First-principles data

Task: estimate the r²SCAN+rVV10 result for monolayer TiS3 in contact with Pt(110) (remark: the sheet didn't stay whole).
Answer: unrelaxed work of adhesion 2.127 J/m^2, height of the monolayer above the substrate surface 2.071 Å, work function Φ of the contact 5.295 eV and sheet-induced vacuum level shift -0.320 eV

Task: estimate the r²SCAN+rVV10 result for monolayer antimonene in contact with Ca2N (remark: the sheet didn't stay whole).
Answer: unrelaxed work of adhesion 1.753 J/m^2, height of the monolayer above the substrate surface 2.831 Å, work function Φ of the contact 3.574 eV and sheet-induced vacuum level shift 0.153 eV